Computed values

Q: What does r2SCAN+rVV10 give for NbMoPt6 intermetallic (No. 187) (-2% [0001] uniaxial strain)?
A: The density of states N(E) averaged over approximately EF ± 0.2 eV is 0.576 states/eV per atom.

Q: What does PBEsol give for AgCuGa intermetallic (No. 107)?
A: The density of states N(E) averaged over approximately EF ± 0.2 eV is 0.241 states/eV per atom and the mean magnitude of the group velocity on the Fermi surface is 11.25 10⁵ m/s.